r2SCAN+rVV10 gives a Sc-for-Zn substitution in ordered Mg0.5Zn0.5Se (P-4m2) (chemically ordered alloy) a nearest-neighbour Sc–Se distance, charge state 0 of 2.65 Å and a displacement of Sc from the lattice site in charge state 0 of 0.01 Å.